r2SCAN gives Sc3SbSe2 (C2/c) a shortest interatomic distance of 2.730 Å.
r2SCAN gives IrTe5 (C2/m) a shortest interatomic distance of 2.674 Å.
PBEsol gives HfZr2Cr2N5 (C2/m) a shortest interatomic distance of 2.080 Å.
r2SCAN predicts that Ca4IrPt (C2/c) has a shortest interatomic distance of 2.875 Å.
HSE06 predicts that Ba2SbSnP (P2_1/m) has a shortest interatomic distance of 2.563 Å.
r2SCAN predicts that Ag2ZnIn2S5 (Cm) has a shortest interatomic distance of 2.281 Å.
HSE06 predicts that AgZnInTe3 (Cm) has a shortest interatomic distance of 2.627 Å.
r2SCAN predicts that CaAs2 (P2_1/m) has a shortest interatomic distance of 2.499 Å.